Computed values

Al6PAs5 (space group Cm), neutral Al vacancy (site 3 of 4), 36-atom cell by PBE0 (remark: doubtful: differences from other cells or methods may come from unequal k-meshes, smearings or other settings) → calculated maximum bandgap in the neighbourhood of the Fermi energy 1.122 eV, calculated energy of the lowest unoccupied state relative to the highest occupied state 1.122 eV, total magnetization of the cell 3 μ_B, largest atomic spin magnetic moment 0.294 μ_B
PbBrI (space group P-62m) by PET-OMat-S+D3(BJ) (machine-learned potential) → formation energy from the elements -1.05 eV per atom
Zn₂Ni₃Hf(101̄0) surface (space group P3̄m1, trigonal), 10.8 Å film by BLYP → density of states within about 0.2 eV of the Fermi energy 0.605 states/eV per atom
AgPd₄ (space group C2/m, monoclinic), Li substitutional on Pd (next to 4 Ag and 8 Pd), 1 in 28 by r2SCAN+D3(BJ) (remark: doubtful: it includes the strain energy of another functional's geometry) → substitutional energy -1.03 eV